DFT results

r2SCAN+rVV10 predicts that the band of the antisymmetric N-C stretch of CH3 bonded to N (2 modes per cell) at the reacting site after the step N-H* + SiMe2(NMe2)2 → N-SiMe(NMe2)2* + CH4 on β-Si3N4(0001) surface terminated with 6.0 NH2 and 6.0 NH per nm² (A_cell = 1.5 nm²) (remark: the product may have lower forms) has a mean length of the stretching bonds of 1.449 Å, a Cartesian force constant between the bond's two atoms (along the bond) of 20.9 eV/Å² and a share of the named motion in the band of 77 %.
r2SCAN+rVV10 gives the band of the Ru-N stretch of NH2 bonded to N and Ru (mixed with the skeletal bend at NH bonded to N and Ru; one mode per cell) at the reacting site after the step O-Ru(EtCp)* + N2H4 → O-Ru(NHNH2)* + EtCpH (earlier: Ru(EtCp)(dmpd) binds at O-H and loses dmpd as Hdmpd; dmpd = 2,4-dimethylpentadienyl) on SiO2(101) (α-cristobalite, 4.9 single silanols/nm²) (A_cell = 1.6 nm²) (remark: the product may have lower forms) a mean length of the stretching bonds of 2.070 Å and a Cartesian force constant between the bond's two atoms (along the bond) of 8.4 eV/Å².
r2SCAN+rVV10 gives the band of the Ga-O stretch of O bonded to Ga and Si (mixed with the Si-O stretch of O bonded to Ga and Si; one mode per cell) at the reacting site before the step O-H* + O-SiH3* → (O)2SiH2* + H2 (earlier: SiH3(NiPr2) binds at O-H and loses NiPr2 as HNiPr2) on OH-terminated amorphous InGaZnO4 (6.9 OH nm⁻²) (A_cell = 1.2 nm²) (remark: one small patch, and a learned potential made the glass) a mean length of the stretching bonds of 1.794 Å, a Cartesian force constant between the bond's two atoms (along the bond) of 17.7 eV/Å² and a share of the named motion in the band of 67 %.
r2SCAN+rVV10 predicts that the band of the antisymmetric C-H stretch of CH3 bonded to In and Mo (one mode per cell) at the reacting site after the step InMe3 → InMe2* + Me* on bare Mo(110) (1.1 nm² cell) (remark: the product may have lower forms) has a mean length of the stretching bonds of 1.093 Å and a Cartesian force constant between the bond's two atoms (along the bond) of 30.4 eV/Å².
rev-vdW-DF2 gives the band of the O-H stretch of weakly hydrogen-bonded OH bonded to Ga (the higher in wavenumber of 2 such; one mode per cell) on GaN(0001), with OH on three in four of the top Ga atoms and H2O on the rest (1.0 nm² cell) (remark: the slab has an unscreened polarization field) a mean length of the stretching bonds of 0.974 Å.
r2SCAN+rVV10 predicts that the band of the Mo-F stretch of F bonded to Mo and Ru (the higher in wavenumber of 2 such; one mode per cell) at the reacting site after the step MoF6 → MoF5* + F* on Ru(0001) with no preadsorbed species (A_cell = 1.0 nm²) (remark: the product may have lower forms) has a mean length of the stretching bonds of 1.983 Å and a Cartesian force constant between the bond's two atoms (along the bond) of 10.9 eV/Å².
rev-vdW-DF2 predicts that the band of the symmetric Hf-O stretch of O bonded to two Al and Hf (mixed with the skeletal bend at Al bonded to six O; symmetric Al-O stretch of O bonded to two Al and Hf; one mode per cell) at the reacting site after the step O-H* + (O)2HfCl2* → (O)3HfCl* + HCl (earlier: HfCl4 binds at O-H and loses Cl as HCl, then the grafted group loses Cl as HCl to another O-H) on hydroxylated α-Al2O3(0001), with 15.3 bridging OH per nm² (1.4 nm² cell) (remark: the product may have lower forms) has a mean length of the stretching bonds of 1.918 Å.
r2SCAN+rVV10 predicts that the band of the B-H stretch of BH3 bonded to Si (the lower in wavenumber of 2 such; one mode per cell) at the reacting site after the step B2H6(g) → BH3* + BH3(g) (at two neighbouring top atoms (bare Si and bare Si)) on otherwise H-covered Si(111) (1.2 nm² cell) (remark: the product may have lower forms) has a mean length of the stretching bonds of 1.237 Å and a Cartesian force constant between the bond's two atoms (along the bond) of 15.2 eV/Å².
rev-vdW-DF2 gives the band of the Hf-Cl stretch of Cl bonded to Hf (one mode per cell) at the reacting site after the step O-H* + O-HfCl3* → (O)2HfCl2* + HCl (earlier: HfCl4 binds at O-H and loses Cl as HCl; one surface proton had also moved) on hydroxylated (001) surface of monoclinic HfO2 with 7.6 bridging OH groups per nm² (A_cell = 1.1 nm²) (remark: the product may have lower forms) a mean length of the stretching bonds of 2.367 Å.
PBEsol predicts that the band of the symmetric La-O stretch of OH bonded to Hf and two La (one mode per cell) at the reacting site after the step O-H* + O-HfCl3* → (O)2HfCl2* + HCl (earlier: HfCl4 binds at O-H and loses Cl as HCl) on La2O3(0001) (hexagonal, hydroxylated, 10.0 OH/nm²) (A_cell = 1.2 nm²) (remark: one of several forms of this termination; the product may have lower forms) has a mean length of the stretching bonds of 2.447 Å.
PBEsol predicts that the band of the O-H stretch of hydrogen-bonded OH bonded to Ga (one mode per cell) at the reacting site after the step O-H* + MoO2Cl2 → O-MoO2Cl* + HCl on OH/H-terminated GaAs(110) (one OH on each surface Ga, one H on each surface As) (A_cell = 1.4 nm²) (remark: the product may have lower forms) has a mean length of the stretching bonds of 0.986 Å.
PBEsol gives the band of the symmetric W-C stretch of C bonded to Mo, O and three W (mixed with the skeletal bend at C bonded to Mo, O and three W; the higher in wavenumber of 2 such; one mode per cell) at the reacting site after the step Mo(CO)6 → Mo(CO)5* + CO* on W(110) with no preadsorbed species (A_cell = 1.1 nm²) (remark: the product may have lower forms) a mean length of the stretching bonds of 2.204 Å.
rev-vdW-DF2 predicts that the band of the antisymmetric Ga-N stretch of N bonded to two C and two Ga (mixed with the skeletal bend at N bonded to two C and two Ga; skeletal bend at Ga bonded to N and three O; one mode per cell) at the reacting site after the step SiMe3(NMe2) → SiMe3* + NMe2* on clean β-Ga2O3(010) surface (A_cell = 1.4 nm²) (remark: the product may have lower forms) has a mean length of the stretching bonds of 2.036 Å.
rev-vdW-DF2 gives the band of the Mo-O stretch of O bonded to Al and Mo (one mode per cell) at the reacting site after the step MoO2Cl2 → MoOCl2* + O* on bare Al(111) (1.1 nm² cell) (remark: the product may have lower forms) a mean length of the stretching bonds of 1.842 Å.
r2SCAN+rVV10 gives the band of the N-Hf stretch of Hf bonded to three Cl and N (mixed with the Ti-N stretch of N bonded to Hf and five Ti; one mode per cell) at the reacting site after the step HfCl4 → HfCl3* + Cl* on bare TiN(100) (1.2 nm² cell) (remark: the product may have lower forms) a mean length of the stretching bonds of 2.032 Å, a Cartesian force constant between the bond's two atoms (along the bond) of 12.9 eV/Å² and a share of the named motion in the band of 61 %.
PBEsol gives the band of the Ir-H stretch of IrH bonded to 9 Ir (one mode per cell) at the reacting site before the step Cl* + H* → HCl (earlier: HCl dissociates at a bond to H) on bare Ir(111) (1.0 nm² cell) a mean length of the stretching bonds of 1.599 Å.